DFT (r2SCAN) gives Y10Mg11Ga12O44 (P-1) an E_f of -2.91 eV per atom.
DFT (r2SCAN) predicts that LaIr2P2 (P4/nmm) has an E_f of -1.14 eV per atom.
DFT (r2SCAN) predicts that LaPdGe (Pmmn) has an E_f of -1.01 eV per atom.
DFT (r2SCAN) gives Ca5Pt2Bi (I4/mcm) an E_f of -0.93 eV per atom.
DFT (LDA) predicts that alpha-WSi2 has an E_f of -0.44 eV per atom. In experiments on it, the formation enthalpy is -92 kJ/mol (MoSi2-type, C11b, 298 K).
r2SCAN+rVV10 gives CaSeO4·2H2O (C2/c) an E_f of -1.47 eV per atom. In experiments on it, the formation enthalpy is -407.9 kcal/mol for CaSeO4(H2O)2 (298 K).
r2SCAN+rVV10 predicts that AuScS2 (P63/mmc) has an E_f of -1.37 eV per atom.
DFT (r2SCAN) gives KBBr4 (P4/nbm) an E_f of -1.01 eV per atom.
DFT (r2SCAN) gives Pt4TlAs4P2 (Cc) an E_f of -0.54 eV per atom.
DFT (r2SCAN) gives SrCaO2 (R-3m) an E_f of -3.08 eV per atom.
DFT (r2SCAN) predicts that Sr2AlH4I3 (P21) has an E_f of -1.00 eV per atom.
DFT (r2SCAN) gives TbAl2C2H (R-3m) an E_f of -0.42 eV per atom.
r2SCAN+rVV10 predicts that LiCu (Pm-3m) has an E_f of 0.12 eV per atom.
DFT (r2SCAN) gives NaZr4Se5 (P63/mmc) an E_f of -1.53 eV per atom.
DFT (r2SCAN) predicts that Rb2CdO2 (Pbcn) has an E_f of -1.25 eV per atom.
DFT (r2SCAN) gives Li5AgO3 (C2/m) an E_f of -1.66 eV per atom.
r2SCAN+rVV10 predicts that cubic antiperovskite Na3OI has an E_f of -1.44 eV per atom.
r2SCAN+rVV10 gives Th2Ge2As (I4/mmm) an E_f of -0.90 eV per atom.
r2SCAN+rVV10 gives Ca3NCl3 (Pm-3m) an E_f of -2.13 eV per atom.
DFT (r2SCAN) gives SrHgSnS4 (I-4) an E_f of -0.96 eV per atom.
r2SCAN+rVV10 predicts that CaSn2F6 (P3) has an E_f of -3.00 eV per atom.
vdW-DF3-opt2 gives alpha-ZrNCl (Pmmn) an E_f of -2.00 eV per atom.
DFT (r2SCAN) predicts that AgCuZnI4 (I-4) has an E_f of -0.45 eV per atom.
DFT (r2SCAN) predicts that AlHO (I4/mmm) has an E_f of -1.82 eV per atom.
DFT (r2SCAN) gives BaSiAs2 (I-42d) an E_f of -0.79 eV per atom.
DFT (r2SCAN) gives NiPd2As2 (Ibam) (spin-restricted) an E_f of -0.38 eV per atom.
DFT (r2SCAN) gives K3Lu2Cu3S6 (C2/m) an E_f of -1.46 eV per atom.
DFT (r2SCAN) gives NbRuAs (Pnma) an E_f of -0.56 eV per atom.
DFT (r2SCAN) predicts that FeCu2Al7 (P4/mnc) has an E_f of -0.21 eV per atom.
DFT (r2SCAN) gives TiNb4GaSn2 (I4/mcm) an E_f of -0.35 eV per atom.
BEEF-vdW gives Pd6As2P (I4/mmm) an E_f of -0.29 eV per atom.
DFT (r2SCAN) gives LaIrSi3 (I4mm) an E_f of -0.89 eV per atom.